Cs3Rb2CuSb2 (space group R-3m, No. 166), neutral cesium vacancy (next to 4 Cs, 3 Cu, 4 Rb and 3 Sb), 32-atom cell, from the pure elements
functional: PBEsol+D3
remark: doubtful: it includes the strain energy of another functional's geometry
formation energy E_f: 1.69 eV

Al4PAs2Sb (space group Amm2), neutral Al-on-As antisite, 32-atom cell, from the pure elements
functional: WC
remark: doubtful: it includes the strain energy of another functional's geometry
formation energy E_f: 2.94 eV

Sn4GeS4Se6 (space group P3m1, No. 156), neutral sulfur vacancy (site 1 of 4), 45-atom cell, from the pure elements
functional: r2SCAN+D3(BJ)
remark: doubtful: the cell, or its vacuum, may be too small for this result
formation energy E_f: -0.23 eV

V3WMo4 (space group P4/mmm, No. 123), neutral vanadium vacancy (site 2 of 3), 32-atom cell, from the pure elements
functional: r²SCAN
formation energy E_f: 4.11 eV

HfPt2S2Se4 (space group P3m1, No. 156), neutral selenium vacancy (site 3 of 4), 36-atom cell, from the pure elements
functional: r2SCAN+D3(BJ)
formation energy E_f: 2.16 eV

Nb7Pt (space group R-3m, No. 166), neutral niobium vacancy (site 2 of 3), 32-atom cell, Pt-rich
functional: HSE06
remark: doubtful: it includes the strain energy of another functional's geometry
formation energy E_f: 2.68 eV

Ti2Pd3Te8Se2 (space group P3m1), neutral Te vacancy (site 8 of 8), 45-atom cell, from the pure elements
functional: HSE06+D3(BJ)
remark: doubtful: it includes the strain energy of another functional's geometry
formation energy E_f: 2.41 eV

V3MnO8 (space group C2, No. 5), neutral oxygen vacancy (site 1 of 4), 24-atom cell, from the pure elements
functional: r²SCAN
remark: not the ground state
formation energy E_f: 5.18 eV

6H hexagonal perovskite Ba3SrTa2O9, neutral antisite strontium on the tantalum sublattice, 30-atom cell, from the pure elements
functional: GGA-PBEsol
remark: doubtful: the cell, or its vacuum, may be too small for this result
formation energy E_f: 9.49 eV

TaW2 (space group I4/mmm, No. 139), neutral antisite tantalum on the tungsten sublattice, 27-atom cell, W-rich
functional: GGA-PBEsol
formation energy E_f: 0.51 eV

Cs2IrOCl5 (space group Cmcm, No. 63), neutral iridium vacancy, 36-atom cell, from the pure elements
functional: r²SCAN
remark: doubtful: it includes the strain energy of another functional's geometry
formation energy E_f: 6.03 eV

CdHgZn2Se4 (space group P1, No. 1), neutral selenium vacancy (next to 1 Hg and 3 Zn), 32-atom cell, from the pure elements
functional: LDA
remark: doubtful: it includes the strain energy of another functional's geometry
formation energy E_f: 2.44 eV

Pt7Ag6 (space group R-3m, No. 166), neutral silver vacancy (16-fold site), 52-atom cell, Ag-rich
functional: GGA-PBEsol
formation energy E_f: 1.08 eV

ScRu3Sn2 (space group P-3m1, No. 164), neutral ruthenium vacancy (next to 6 Ru, 1 Sc and 7 Sn), 36-atom cell, from the pure elements
functional: GGA-PBEsol
formation energy E_f: 0.83 eV

CdZnS2 (space group Pmm2, No. 25), neutral antisite zinc on the cadmium sublattice (site 2 of 2), 24-atom cell, from the pure elements
functional: revTPSS
remark: doubtful: it includes the strain energy of another functional's geometry
formation energy E_f: -0.38 eV

Pd6NiAg (space group P4/mmm, No. 123), neutral palladium vacancy (next to 4 Ni and 8 Pd), 32-atom cell, from the pure elements
functional: HSE06
remark: doubtful: it includes the strain energy of another functional's geometry
formation energy E_f: 1.15 eV

Y2Pt4NiAl3 (space group P-4m2, No. 115), neutral aluminum vacancy (8-fold site), 30-atom cell, from the pure elements
functional: HSE06
remark: doubtful: it includes the strain energy of another functional's geometry
formation energy E_f: 2.47 eV

arsenic(III) telluride, neutral arsenic vacancy in a sheet, 35-atom cell, As-rich
functional: LDA
remark: doubtful: it includes the strain energy of another functional's geometry
formation energy E_f: 1.94 eV

In2Ga2P3As (space group Pm, No. 6), neutral phosphorus vacancy (site 6 of 6), 32-atom cell, from the pure elements
functional: LDA
remark: doubtful: it includes the strain energy of another functional's geometry
formation energy E_f: 2.49 eV

WPdNi2Ge2 (space group P4mm, No. 99), neutral antisite germanium on the palladium sublattice, 24-atom cell, from the pure elements
functional: GGA-PBEsol
formation energy E_f: 1.22 eV

Ti3NbAl2C2 (space group P3m1, No. 156), neutral titanium vacancy (site 2 of 3), 32-atom cell, from the pure elements
functional: PET-OMat-S (machine-learned potential)
formation energy E_f: 5.10 eV

YZnSbO (space group P4/nmm, No. 129), neutral yttrium vacancy, 32-atom cell, from the pure elements
functional: SevenNet-0 (machine-learned potential)
formation energy E_f: 5.31 eV

Hf2Ta3VC6 (space group P3m1), neutral C vacancy (site 2 of 6), 48-atom cell, from the pure elements
functional: LDA
remark: doubtful: it includes the strain energy of another functional's geometry
formation energy E_f: 1.23 eV

V6FeIr (space group Pm-3, No. 200), neutral antisite iron on the vanadium sublattice, 32-atom cell, from the pure elements
functional: r²SCAN
remark: doubtful: the cells may be in different spin or electronic states, so their differences needn't come from the stated change
formation energy E_f: 0.48 eV

MgHgS2 (space group R-3m), neutral Mg vacancy, 28-atom cell, from the pure elements
functional: HSE06
remark: doubtful: it includes the strain energy of another functional's geometry
formation energy E_f: 6.96 eV

In4S3Se3 (space group Cm, No. 8), neutral indium vacancy (site 4 of 4), 30-atom cell, from the pure elements
functional: HSE06
formation energy E_f: 3.85 eV

CaNb3O8 (space group Cm, No. 8), neutral interstitial niobium, 36-atom cell, from the pure elements
functional: GGA-PBEsol
formation energy E_f: 1.43 eV

ScHf3Al8 (space group P3m1, No. 156), neutral nitrogen at an interstitial site, 36-atom cell, from the pure elements
functional: HSE06
remark: doubtful: it includes the strain energy of another functional's geometry
formation energy E_f: -0.72 eV

In2Ga2PSb3 (space group P3m1), neutral P interstitial, 32-atom cell, from the pure elements
functional: LDA
remark: doubtful: it includes the strain energy of another functional's geometry
formation energy E_f: 1.90 eV

In4GaN5 (space group R3m, No. 160), neutral nitrogen vacancy (site 3 of 5), 30-atom cell, from the pure elements
functional: HSE06
remark: doubtful: it includes the strain energy of another functional's geometry
formation energy E_f: 1.80 eV

Sn2Si4C5Ge (space group P2, No. 3), neutral antisite carbon on the germanium sublattice, 48-atom cell, from the pure elements
functional: MACE-MPA-0+D3(BJ) (machine-learned potential)
formation energy E_f: -0.92 eV

MgBeZn2Te4 (space group P3m1), neutral Be-on-Zn antisite (site 1 of 2), 32-atom cell, from the pure elements
functional: PET-OMAD-S (machine-learned potential)
formation energy E_f: 0.23 eV